Calculated properties

HSE06 gives VO2 in I4/mmm (no spin) a calculated band gap of 0.00 eV. In the lab, VO2 (P21/c) shows a band gap of 0.6 eV (298 K).